Simulation summary

* orthorhombic Sr4NiGa3 in #25: r²SCAN width of the hyperbolic frequency range 0.00 eV, average imaginary part of the interband relative permittivity (800–2500 nm) 25
* Sc6Rh5Cu in Immm: r²SCAN width of the hyperbolic frequency range 0.00 eV, average imaginary part of the interband relative permittivity (800–2500 nm) 40
* Ba2CaAu3Sn4 in P-4m2: r²SCAN width of the hyperbolic frequency range 0.00 eV, average imaginary part of the interband relative permittivity (800–2500 nm) 27
* orthorhombic Mg3In3Sn2 in #47: r²SCAN width of the hyperbolic frequency range 0.00 eV, average imaginary part of the interband relative permittivity (800–2500 nm) 62
* triclinic C20H20AsF6O4S12 in #2: r2SCAN+rVV10 width of the hyperbolic frequency range 0.27 eV, average imaginary part of the interband relative permittivity (800–2500 nm) 0.13
* trigonal Mg2RhAl6 in #164: r²SCAN width of the hyperbolic frequency range 0.00 eV, average imaginary part of the interband relative permittivity (800–2500 nm) 49
* orthorhombic Ni12SiB5 in #71: r²SCAN width of the hyperbolic frequency range 0.00 eV, average imaginary part of the interband relative permittivity (800–2500 nm) 55
* tetragonal CaYPd in #107: r²SCAN width of the hyperbolic frequency range 0.00 eV, average imaginary part of the interband relative permittivity (800–2500 nm) 25
* tetragonal Y2Ir4AlSi3 in #115: r²SCAN width of the hyperbolic frequency range 0.00 eV, average imaginary part of the interband relative permittivity (800–2500 nm) 29
* orthorhombic CaMg4Ag in #51: r²SCAN width of the hyperbolic frequency range 0.00 eV, average imaginary part of the interband relative permittivity (800–2500 nm) 38
* tetragonal Ca5PdGa2 in #140: r²SCAN width of the hyperbolic frequency range 0.00 eV, average imaginary part of the interband relative permittivity (800–2500 nm) 33
* tetragonal LaRuCuGa2 in #129: r²SCAN width of the hyperbolic frequency range 0.00 eV, average imaginary part of the interband relative permittivity (800–2500 nm) 41
* hexagonal Nb2Fe3Al in #194: r²SCAN width of the hyperbolic frequency range 0.00 eV, average imaginary part of the interband relative permittivity (800–2500 nm) 55
* Mg8In5Sn in I-4: r²SCAN width of the hyperbolic frequency range 0.00 eV, average imaginary part of the interband relative permittivity (800–2500 nm) 90
* Sc2Mg3Zr in P4/mmm: r²SCAN width of the hyperbolic frequency range 0.00 eV, average imaginary part of the interband relative permittivity (800–2500 nm) 28
* tetragonal ordered SrPd2Sn0.5Si1.5 in #115: r²SCAN width of the hyperbolic frequency range 0.00 eV, average imaginary part of the interband relative permittivity (800–2500 nm) 37
* monoclinic ordered W0.5Mo0.5Si2 in #12: r²SCAN width of the hyperbolic frequency range 0.00 eV, average imaginary part of the interband relative permittivity (800–2500 nm) 3.5
* tetragonal Sr2Zn3Ga4Ge in #115: r²SCAN width of the hyperbolic frequency range 0.00 eV, average imaginary part of the interband relative permittivity (800–2500 nm) 30
* monoclinic Mg3Cu4Al2 in #12: r²SCAN width of the hyperbolic frequency range 0.00 eV, average imaginary part of the interband relative permittivity (800–2500 nm) 50
* orthorhombic PdRhTe in #62: r²SCAN width of the hyperbolic frequency range 0.00 eV, average imaginary part of the interband relative permittivity (800–2500 nm) 35
* orthorhombic SnBi in #44: r2SCAN+rVV10 width of the hyperbolic frequency range 0.00 eV, average imaginary part of the interband relative permittivity (800–2500 nm) 58
* tetragonal La2Au3Zn4Ga in #115: r²SCAN width of the hyperbolic frequency range 0.00 eV, average imaginary part of the interband relative permittivity (800–2500 nm) 42
* orthorhombic Cu2PtGa in #59: r²SCAN width of the hyperbolic frequency range 0.00 eV, average imaginary part of the interband relative permittivity (800–2500 nm) 32
* Ca2NiCu in R3m: r2SCAN+rVV10 width of the hyperbolic frequency range 0.00 eV, average imaginary part of the interband relative permittivity (800–2500 nm) 23